Simulation summary

Compound  Space group  System  Theory  Remark  Energy of formation [eV per atom]
monoclinic Bi₃SbTe₆  Cm  -  PBE+D4+SOC  doubtful: it includes the strain energy of another functional's geometry  -0.17
monoclinic Ta₄NbC₅  C2/m  -  vdW-DF-C09  doubtful: it includes the strain energy of another functional's geometry  -0.74
orthorhombic Cd₃ZnO₄  Pmmm  -  r²SCAN  -  -1.28
trigonal HfNb₂  P-3m1  -  PET-OMAD-S (machine-learned potential)  -  0.08
hexagonal Na₆SbBi  P-6m2  -  GGA-PBEsol  -  -0.40
orthorhombic WMoO₄  Cmmm  -  PW91  doubtful: it includes the strain energy of another functional's geometry  -1.95
epsilon-InSe  P-6m2  sheet, 1 layer  PBE+D3  -  -0.48
monoclinic BiSb₃S₃Te₃  Cm  -  PET-MAD-S 1.6+D3(BJ) (machine-learned potential)  -  -0.22